First-principles data

| crystal | symmetry | method | site magnetic moment (max.) [Bohr magnetons] | volume magnetization μ_0M [T] | magnitude of the spin polarisation P at the Fermi energy [%] | ferromagnetic stabilization energy relative to the lowest competing magnetic order [meV per magnetic atom] | lab value |
|---|---|---|---|---|---|---|---|
| D019 Co3Pt | P63/mmc | DFT (r2SCAN) | 2.05 | 1.47 | 43 | 98 | saturation magnetisation 1.382 T (hexagonal) |
| cubic Ta-Mn-Co compound TaMnCo4 | F-43m | DFT (r2SCAN) | 3.61 | 1.47 | 38 | 81 | - |
| hexagonal titanium chromium arsenide TiCrAs | P-62m | DFT (r2SCAN) | 2.55 | 0.55 | 51 | 90 | - |
| tetragonal Mn5GeB2 | I4/mcm | DFT (r2SCAN) | 2.65 | 1.44 | 25 | 39 | - |